DFT results

| formula | symmetry | system | theory | substitution energy [eV] |
|---|---|---|---|---|
| ordered Mg0.5Zn0.5S | #31 | Al_{Zn} center, 1 in every 16 substituted | MACE-MPA-0 (machine-learned potential) | -0.64 |